DFT results

1. VPd3 (P63/mmc): HSE06 calculated E$_{g}$ 0.0 eV
2. tetragonal ZnRuBa$_{2}$O$_{6}$ (I4/mmm), on the lattice of Sr2RuZnO6: r2SCAN mean nearest-neighbour distance 2.083 Å, avg. NN distance at the Ba site (12 neighbors) 2.786 Å
3. Pt2Cu3Ag2 (R3m): r2SCAN density of states within about 0.2 eV of the Fermi energy 0.337 states/eV per atom
4. antiperovskite SnSr$_{3}$O (Pm$\bar{3}$m): TPSS volume 28 Å³/atom
5. monoclinic La$_{6}$GeTe$_{3}$S$_{2}$ (C2/m), +1.2% uniaxial strain along [010]: r2SCAN volume 31 Å³/atom
6. tetragonal Sn$_{2}$PtLaSi (I4mm): HSE06 compression modulus 95 GPa
7. rhombohedral GaVS$_{2}$ (R$\bar{3}$m): AM05 (remark: doubtful: it includes the strain energy of another functional's geometry) formation enthalpy -0.7 eV atom⁻¹
8. monoclinic Nb$_{4}$Hf (C2/m): PBEsol density of states within about 0.2 eV of the Fermi energy 1.438 states/eV per atom, G$_{Hill}$ 34.24 GPa, VRH Young's modulus 96.00 GPa, Poisson's ratio from the Hill-averaged bulk and shear moduli 0.402, polycrystalline longitudinal sound velocity 4.560 km s⁻¹, S-wave velocity of the polycrystalline material 1.847 km s⁻¹
9. C29H23OP (Cc), at 0.5 GPa: HSE06+D3(BJ) calculated E$_{g}$ 4.4 eV
10. orthorhombic Al$_{4}$GaPAs$_{4}$ (Imm2): PET-OMAD-S (machine-learned potential) (remark: without LO-TO splitting) highest Γ-point phonon frequency 419 cm-1
11. L12 GaFe$_{3}$, -1.5% uniaxial strain along [111]: PBEsol+DMFT maximum dynamically screened moment of a d shell in the paramagnetic state 1.627 μB, largest instantaneous d-electron local moment 2.241 μB
12. rhombohedral Al$_{2}$In$_{4}$P$_{3}$Sb$_{2}$As (R3), -0.75% biaxial strain in the (10-10) plane: r2SCAN strain energy 1.177 meV atom⁻¹, average in-plane stress (tensile positive) -0.918 GPa
13. hexagonal NbS$_{2}$ (P$\bar{6}$m2): r²SCAN+D3(BJ) density of states within about 0.4 eV of the Fermi energy 0.687 states/eV per atom
14. triclinic C$_{5}$H$_{5}$NSe$_{3}$ (P$\bar{1}$): r²SCAN+D3(BJ) (remark: without LO-TO splitting) highest Γ-point phonon frequency 3156 cm-1
15. GdSc2ZnN (P4/mmm), at 10 GPa: PBEsol+SOC net magnetic moment μ 1.5 μB/atom
16. tetragonal SnAg$_{2}$MgSe$_{4}$ (I$\bar{4}$2m), +1.5% biaxial strain in the (110) plane, other dimensions held: r2SCAN strain energy 4.051 meV atom⁻¹, average in-plane stress (tensile positive) 1.575 GPa